{"formula": "a-Al2O3 (7.2 OH/nm²)", "case": "C atom (in C16H41N4Ta; bonded to 2 H, N and C; one of 6 alike) of reacted Ta(NtBu)(NEt2)3 (turned into C16H41N4Ta (with H2 from the slab, on O)), coverage 0.45 per nm²", "xc": "PBEsol ΔSCF on r²SCAN+rVV10 geometries", "remark": "not checked against measurements; one small patch, and a learned potential made the glass; the surface is metastable, as it has a lower form; other products may be lower", "core-level C 1s binding-energy shift (relative to C bonded to 2 H, N and C in gaseous Ta(NtBu)(NEt2)3, a mean over 6 such atoms) [eV]": -0.07}
{"formula": "amorphous 2:3:1 indium-gallium-zinc oxide", "case": "O atom (bonded to 4 In; 3.74 Å from the defect) at interstitial H (charge -1; as H on metal; nearest metals In at 1.8 Å, Zn at 1.9 Å, Ga at 2.3 Å, In at 2.6 Å and In at 3.5 Å)", "xc": "LAK on r²SCAN geometries", "remark": "such values missed their lab check; a learned potential made the glass; usually not the lowest form at this charge; includes a lasting rearrangement of the glass; the sign means little, as η is near 1", "quadrupole coupling C_Q of ¹⁷O [MHz]": -3.41}
{"formula": "vanadium aluminum carbide", "sg": "No. 194", "case": "vacancy-mediated Ta diffusion, on Al's site, paired with a vacancy of Al", "xc": "r²SCAN", "remark": "not checked against measurements; activation energies built on it missed their lab check", "migration barrier (within the (001) plane) [eV]": 1.36, "top of the highest hop in which the guest moves (above the lowest guest-vacancy pair) [eV]": 1.36}
{"formula": "hydroxylated wurtzite ZnO(0001), with 5.6 bridging OH per nm²", "case": "ordered monolayer of the aminosilane C16H37NSi (O-H* + R-SiMe2(NMe2) → O-SiMe2R* + HNMe2, R = dodecyl), 2.22 molecules per nm², 2 per cell", "xc": "rev-vdW-DF2", "remark": "the polar slab has an unscreened field", "number of gauche bonds in the tails [per cell]": 0, "mean number of bonds to the surface [per molecule]": 1, "mean bond length from the molecule's Si to the surface's O [Å]": 1.65}
{"formula": "amorphous In-Zn oxide (In:Zn = 1:5)", "case": "Zn atom (bonded to 4 O; 3.71 Å from the defect) at an O vacancy (charge +2; the missing O was bonded to 1 In and 3 Zn; nearest metals Zn at 2.2 Å, In at 2.3 Å, Zn at 2.3 Å, Zn at 2.5 Å and Zn at 3.3 Å)", "xc": "r²SCAN", "remark": "such values missed their lab check; a learned potential made the glass", "quadrupole coupling C_Q of ⁶⁷Zn [MHz]": 10.9, "field-gradient asymmetry η": 0.21}
{"formula": "a-Ga-Zn-O (cation ratio Ga:Zn = 1:2)", "case": "O atom (bonded to 1 Ga and 3 Zn; to 1 Ga and 2 Zn without the defect; 3.69 Å from the defect) at an O vacancy (charge +2; the missing O was bonded to 1 Ga and 2 Zn; nearest metals Zn at 2.1 Å, Zn at 2.1 Å, Ga at 2.5 Å, Zn at 2.9 Å and Zn at 3.3 Å)", "xc": "LAK on r²SCAN geometries", "remark": "such values missed their lab check; a learned potential made the glass; includes a lasting rearrangement of the glass", "quadrupole coupling C_Q of ¹⁷O [MHz]": -2.92}
{"formula": "Ge–Si bond cleavage in GeH(SiH3)(OH)-SiH3 (SiGe cluster model) by HF2⁻ and NH4⁺ in aqueous solution", "case": "3 further explicit waters, etchant at 1 mol/L, its parts already together, direct path with no adduct", "xc": "PBE0-D3(BJ)/SMD//B3LYP-D4", "remark": "this method missed its lab check; ωB97M-V's barriers for Ge and SiGe are far above those from measured etch rates", "Gibbs energy barrier at 25 °C (largest rise from the reactants or any minimum reached first) [kJ/mol]": 141.9, "log10 of the Eyring rate per bond in s⁻¹ (25 °C, 1 mol/L of preassociated etchant)": -12.1}
{"formula": "polar orthorhombic (Pca21) HfO2 with Sr on 3.12% of the cation sites and W on 3.12% of the cation sites", "case": "stress-free, one quasi-random Hf30SrWO64 cell, uniform polarization reversal with the polar and spacer layers swapping roles", "xc": "LDA", "remark": "not checked against measurements; the band's highest image may be no saddle; another path to the same state is lower", "switching barrier [meV per formula unit]": 110.6}